Computed values

Calculations on Al2SSeTe [Cm] (on the lattice of Ga2SSeTe) with GGA-PBEsol yield a B_0 of 29 GPa.
Calculations on InGaCrAlO6 [R3] (spins up-up-down) with HSE06 hybrid DFT yield a calculated band gap of 4.04 eV.